ordered Mg0.25Zn0.75S in I-42m, tetragonal, Au(Mg), site fraction 1/4 by mBJ (remark: doubtful) -> net spin magnetic moment per cell 1 μB
CoLa2MgO6 in R-3, rhombohedral, Ir(Co), site fraction 1/4 by DFT (LDA) -> net spin magnetic moment per cell 3.994 μB, maximum spin magnetic moment on a single atom 1.094 μB
monoclinic In2Ge2O7, Ag(Ge), site fraction 1/6 by OFR2 -> net spin magnetic moment per cell 1 μB, maximum spin magnetic moment on a single atom 0.431 μB
SrO2 in Cmcm, orthorhombic, Y(Sr), site fraction 1/12 by PBEsol+SOC -> net spin magnetic moment per cell 1 μB, maximum spin magnetic moment on a single atom 0.408 μB, magnitude of the largest atomic orbital magnetic moment 0.000 μB
Ta4Ba5O15 in P-3m1, trigonal, Hf(Ta) (3-fold site), site fraction 1/4 by DFT (r2SCAN) -> net spin magnetic moment per cell 1 μB, maximum spin magnetic moment on a single atom 0.307 μB
ordered MgBr0.5I1.5 in Pm, monoclinic, V(I)^0 (site 3 of 3), calculated in a cell of 24 atoms by SCAN+rVV10 -> net spin magnetic moment per cell 0.999 μB, maximum spin magnetic moment on a single atom 0.039 μB
TaLu2LaO7 in Cmcm, orthorhombic, W(Ta), site fraction 1/4 by DFT (PBEsol) -> net spin magnetic moment per cell 1 μB, maximum spin magnetic moment on a single atom 0.486 μB
Ac2MgO4 in I4/mmm, tetragonal, N(O) (next to 2 Mg), site fraction 1/20 by r2SCAN+D3(BJ) -> net spin magnetic moment per cell 1 μB, maximum spin magnetic moment on a single atom 0.653 μB
CdNa2STe in P3m1, trigonal, N(S), doped with 25% nitrogen by DFT (r2SCAN) -> net spin magnetic moment per cell 1 μB, maximum spin magnetic moment on a single atom 0.790 μB
Lu2Si2O7 in C2/m, Ba substituting for Lu, 1 in 6 by BLYP -> net spin magnetic moment per cell 0.961 μB, maximum spin magnetic moment on a single atom 0.169 μB
MoSc6O12 in R-3, rhombohedral, Mn(Sc), site fraction 1/18 by DFT (PBEsol) -> net spin magnetic moment per cell 4 μB, maximum spin magnetic moment on a single atom 3.217 μB
orthorhombic perovskite AlScO3, Ta(Al), doped with 12.5% tantalum by DFT (r2SCAN) -> net spin magnetic moment per cell 2 μB, maximum spin magnetic moment on a single atom 0.649 μB
Ga2Na2SSe3 in C2, monoclinic, V(Ga)^0, calculated in a cell of 48 atoms by DFT (LDA) -> net spin magnetic moment per cell 0.979 μB, maximum spin magnetic moment on a single atom 0.159 μB
tetragonal WBaO4, Ag(W), site fraction 1/4 by r2SCAN+rVV10 -> net spin magnetic moment per cell 3 μB, maximum spin magnetic moment on a single atom 0.751 μB
PdCo8 in I4/mmm, tetragonal, Pd(Co)^0 (next to 11 Co and 1 Pd), calculated in a cell of 27 atoms by DFT (PBEsol) (remark: doubtful) -> net spin magnetic moment per cell 39.34 μB
monoclinic ZrO2 in P2_1/c, monoclinic, Ag(Zr), site fraction 1/8 by DFT (PBEsol) -> net spin magnetic moment per cell 1 μB, maximum spin magnetic moment on a single atom 0.298 μB
MoSc2MgO6 in R3, rhombohedral, O(i)^0, calculated in a cell of 40 atoms by DFT (r2SCAN) -> net spin magnetic moment per cell 6 μB, maximum spin magnetic moment on a single atom 1.155 μB
CuSiO3 in Pmma, orthorhombic, Li(Si), doped with 25% lithium by PBEsol+SOC (remark: not the ground state; doubtful: the moment doesn't fit the electron count, so bands are partly filled on this k-mesh) -> net spin magnetic moment per cell 1.521 μB, maximum spin magnetic moment on a single atom 0.253 μB, magnitude of the largest atomic orbital magnetic moment 0.027 μB
Sc2Ba2O5 in P4/mmm, tetragonal, Y(Ba) (8-fold site), site fraction 1/8 by DFT (r2SCAN) (remark: doubtful) -> net spin magnetic moment per cell 0.185 μB, maximum spin magnetic moment on a single atom 0.008 μB
two-layer pseudowollastonite (CaSiO3), Nb(Si) (site 1 of 2), site fraction 1/6 by DFT (r2SCAN) -> net spin magnetic moment per cell 1 μB
HgNaCsS2 in C2/m, monoclinic, V(Na)^0, calculated in a cell of 30 atoms by DFT (LDA) (remark: doubtful: the moment doesn't fit the electron count, so bands are partly filled on this k-mesh) -> net spin magnetic moment per cell 0.844 μB, maximum spin magnetic moment on a single atom 0.185 μB
PtAg2F6 in R-3, rhombohedral, Zn(Ag), site fraction 1/8 by DFT (r2SCAN) -> net spin magnetic moment per cell 1 μB, maximum spin magnetic moment on a single atom 0.225 μB
ordered CaSe0.5Te0.5 in P4/mmm, tetragonal, As(Se), doped with 25% arsenic by DFT (PBEsol) (remark: doubtful: the cell isn't fully relaxed) -> net spin magnetic moment per cell 0.000 μB, maximum spin magnetic moment on a single atom 0.000 μB
Sn2MnBa3O9 in P-3m1, trigonal, Nb(Sn), site fraction 1/4 by hybrid DFT (HSE06) -> net spin magnetic moment per cell 7 μB, maximum spin magnetic moment on a single atom 3.303 μB
SnMn2CaO6 in R3, rhombohedral, Cd(Mn) (site 2 of 2), site fraction 1/8 by r2SCAN+rVV10 -> net spin magnetic moment per cell 27 μB, maximum spin magnetic moment on a single atom 4.127 μB
perovskite YGaO3 in Pnma, Ti substituting for Y, 1 in 8 by r2SCAN+rVV10 -> net spin magnetic moment per cell 1 μB, maximum spin magnetic moment on a single atom 0.820 μB
InSbGeTe4 in R3m, neutral Sb vacancy, 28-atom cell by N12-SX (remark: doubtful) -> net spin magnetic moment per cell 0.249 μB, maximum spin magnetic moment on a single atom 0.044 μB
VMg5O6 in C2/m, monoclinic, Vac(Mg)^0 (site 3 of 3), calculated in a cell of 36 atoms by TASK -> net spin magnetic moment per cell 7.001 μB, maximum spin magnetic moment on a single atom 2.295 μB
wurtzite GaAs, Ca(Ga), site fraction 1/18 by hybrid DFT (HSE06) (remark: doubtful) -> net spin magnetic moment per cell 0.500 μB, maximum spin magnetic moment on a single atom 0.053 μB
RaSb2O6 in P-31m, trigonal, Ge(Sb), site fraction 1/12 by r2SCAN+rVV10 -> net spin magnetic moment per cell 1 μB, maximum spin magnetic moment on a single atom 0.136 μB
ordered CdSe0.5Te0.5 in Pmm2, orthorhombic, V(Cd)^0 (site 5 of 6), calculated in a cell of 24 atoms by rev-vdW-DF2 (remark: doubtful) -> net spin magnetic moment per cell 0.005 μB, maximum spin magnetic moment on a single atom 0.001 μB
PtRb2Br2I4 in I4/mmm, tetragonal, Br(i)^0, calculated in a cell of 36 atoms by DFT (PBEsol) (remark: doubtful: the moment doesn't fit the electron count, so bands are partly filled on this k-mesh) -> net spin magnetic moment per cell 0.897 μB, maximum spin magnetic moment on a single atom 0.308 μB